Calculated properties

Within r²SCAN+rVV10, a free-standing (111) slab of polar orthorhombic (Pca21) Hf0.5Zr0.5O2 with 2 cation layers (P along c, Hf and Zr ordered on alternate planes, 1×2 in-plane supercell, transfer of 1 O²⁻ per 91 Å² from the negative side to the positive side) (remark: not checked against measurements; it may have no barrier to the lower form; only metastable) is found to have an out-of-plane distance between metal-ion layers 1 and 2, numbered from the positively poled face of 2.958 Å.
Within r²SCAN+rVV10, a slab model of the monoclinic HfO2 (110) surface (P21/c, free-standing, 16 cation layers) (clean surface) (remark: not checked against measurements) is found to have an interlayer spacing between cation layers 1 and 2 (numbered from the surface, averaged over both faces) of 1.259 Å, an interlayer spacing between cation layers 2 and 3 (numbered from the surface, averaged over both faces) of 2.249 Å, an interlayer spacing between cation layers 3 and 4 (numbered from the surface, averaged over both faces) of 1.440 Å, an interlayer spacing between cation layers 4 and 5 (numbered from the surface, averaged over both faces) of 2.132 Å, an interlayer spacing between cation layers 5 and 6 (numbered from the surface, averaged over both faces) of 1.491 Å and an interlayer spacing between cation layers 6 and 7 (numbered from the surface, averaged over both faces) of 2.108 Å.
a freestanding (111)-oriented cubic Fm-3m ZrO2 thin film with a thickness of 5 cation layers (adsorbates: none, symmetry: constrained) was studied in r²SCAN+rVV10 (remark: not checked against measurements; keeps its phase only while its symmetry is held), where its interlayer spacing between cation layers 1 and 2 (numbered from the surface, averaged over both faces) equals 2.884 Å and its interlayer spacing between cation layers 2 and 3 (numbered from the surface, averaged over both faces) equals 2.938 Å.